Calculated properties

Crystal & Symmetry & Theory & Remark & Energy of mixing from Na3GaI4 and Li3GaI4 in the I4/mmm structure [meV/atom] \\
\hline
GaI4LiNa2 & I4/mmm, #139 & PBEsol & doubtful: the cell and its end members may not have kept one structure & 5.129 \\
GaI4Li2Na & I4/mmm, #139 & PBEsol & doubtful: the cell and its end members may not have kept one structure & 16.63 \\